First-principles data

monoclinic HfO2 [#14], Sc_Hf–Vac_O complex, charge +2, spin 1/2, on the O site with 3 Hf at a mean 2.08 Å, about C1 symmetry, nucleus: Hf with 7 O at 2.04 to 2.26 Å, 4.61 Å from the atom with the most spin by HSE06 (remark: the isotropic part lacks core polarization) => ¹⁷⁷Hf Fermi contact hyperfine interaction 3.06 MHz, axial part (A∥ − A_iso)/2 of the ¹⁷⁷Hf hyperfine tensor 1.20 MHz